{"compound": "BuSH adsorbed on Ru(0001), with a quarter layer of O in hcp hollows (2×2)", "system": "coverage 0.99 per nm², intact", "method": "r2SCAN+rVV10", "minimum S-Ru distance between adsorbate S and surface Ru [Å]": 2.40, "shortest S-H···O hydrogen bond length, from adsorbate H to acceptor O [Å]": 2.27, "largest-magnitude change in S-C bond length on adsorption (signed) [Å]": 0.022, "largest-magnitude change in C-H bond length on adsorption (signed) [Å]": 0.014, "largest-magnitude change in S-H bond length on adsorption (signed) [Å]": 0.010}
{"compound": "EtSH/RuAl(110) (clean surface)", "system": "intact molecule, surface coverage 1.00 nm^-2", "method": "vdW-DF2", "remark": "at best metastable, as a reacted form is lower in r2SCAN+rVV10", "minimum S-Ru distance between adsorbate S and surface Ru [Å]": 2.45}